{"formula": "Co₈Pd", "sg": "I4/mmm, no. 139", "case": "dilute solid solution of phosphorus", "xc": "r²SCAN", "solution energy of P [eV]": -0.37, "E_sol(P) at the solubility limit [eV]": 1.73, "relaxation volume of the P solute [Å^3]": -5.8}
{"formula": "Pd₆PbTe₂(001) surface", "sg": "I4mm, no. 107", "xc": "RPBE", "ΔE_H (RPBE) [eV]": 0.55, "ΔE_S (RPBE) [eV]": 0.589, "difference in energy of adsorption (H minus S) at the GGA-RPBE level [eV]": -0.04}
{"formula": "ErMoF₆", "sg": "P312, no. 149", "xc": "r2SCAN+U", "volume per atom [Å³ per atom]": 14.9}
{"formula": "Nd₂BeSb₄", "sg": "P4̄m2, no. 115", "xc": "r2SCAN+rVV10", "volume per atom [Å³ per atom]": 26.0}
{"formula": "HgCdO₂", "sg": "C2/m, no. 12", "case": "carriers: both", "xc": "HSE06", "minimum eigenvalue of the electron effective mass tensor at the HSE06 level [m0]": 0.24, "HSE06 conduction-band effective mass in the heavy-mass direction [m0]": 0.59, "assured HSE06 electron DOS effective mass [m0]": 0.39, "HSE06 Fermi surface complexity factor for electrons": 1.1, "assured Fermi surface complexity factor for electrons from HSE06": 1.1, "min[E_CB2(k) − E_CB1(k)] for k near the CBM (HSE06, up to 5 eV) [eV]": 3.94}
{"formula": "SrPt₂InGe", "sg": "P4/nmm, no. 129", "xc": "r²SCAN", "E_form [eV atom⁻¹]": -0.86}
{"formula": "ScCo₃Zn₉(021) surface", "sg": "C2/m, no. 12", "xc": "r²SCAN", "E_surf [J/m²]": 1.40}
{"formula": "SnC₆P₂H₁₈Cl₄", "sg": "P2₁/c, no. 14", "xc": "r²SCAN", "density ρ [g/cm³]": 1.77, "energy relative to the most stable decomposition products [meV per atom]": -4, "cohesion energy [eV atom⁻¹]": 3.73}
{"formula": "DyMnOs", "sg": "Imma, no. 74", "xc": "r²SCAN", "B_0 [GPa]": 136}
{"formula": "TiTa₂Mo(112) surface", "sg": "Immm, no. 71", "xc": "RPA, on RPBE's structures", "E_ads^RPA(CO) [eV]": -2.41}
{"formula": "BaHCl₃", "sg": "P2₁/m, no. 11", "xc": "r2SCAN+U ΔSCF, scaled to measurement", "estimated lowest 4f→5d absorption energy of Ce³⁺ [eV]": 3.95}
{"formula": "Zr₃WN₆", "sg": "Cmc2₁, no. 36", "xc": "r²SCAN", "B_0 [GPa]": 188}